crystal & system & theory & remark & result \\
\hline
amorphous In-Ga-Zn-O (In:Ga:Zn = 2:1:3) & Zn atom (bonded to 4 O; 3.12 Å from the defect) at interstitial H (charge +1; as a hydroxyl; nearest metals In at 2.7 Å, In at 2.8 Å, Zn at 2.8 Å, Zn at 2.8 Å and Ga at 3.1 Å) & r2SCAN & not checked against measurements; a learned potential made the glass; includes a lasting rearrangement of the glass; without the cell's charged background, about 0.2 eV higher per unit of positive charge; with the core hole its sign may differ & initial-state Zn 1s core-level binding energy shift relative to the Zn average in the defect-free film 0.32 eV; initial-state ΔBE(Zn 1s) vs. the same atom without the defect 0.06 eV \\
Mn on Si sites of the (101) twin boundary in the C54 polymorph of TiSi$_2$ & solute loading 1.24 atoms nm⁻², a the shortest axis, c the longest & PBEsol + Landauer transport & the same calculation in r2SCAN missed its lab check on pure metals' clean boundaries; what a magnetic solute adds depends strongly on the functional; may not be converged & spin-up specific resistance 2.14 fΩ m²; spin-down areal resistance 2.57 fΩ m² \\